Simulation summary

crystal  system  functional  remark  result
amorphous InGaZnO₄ with a surface OH density of 6.9 nm⁻²  Ga atom (bonded to 3 Cl, and to O of the surface) of intact adsorbed GaCl3, coverage 0.86 × 10¹⁴ cm⁻²  r²SCAN on r²SCAN+rVV10 geometries  one small patch, and a learned potential made the glass; the surface is metastable, as it has a lower form; at best metastable, as a reacted form is lower  ground-state Bader charge of Ga 1.69 e; Bader charge on core-ionised Ga, counting the hole's positive charge 2.00 e; core-hole-induced increase in the adsorbate's Bader electron count (overestimates CT) 0.18
wurtzite GaN  F_N-P_N pair, charge state 0  r2SCAN  -  q_Bader(Ga) for one atom 4.2 Å from the defect center 1.62 e; q_Bader(N) averaged over 2 atoms 4.4 Å from the defect center -1.61 e; q_Bader(N) for one atom 4.5 Å from the defect center -1.59 e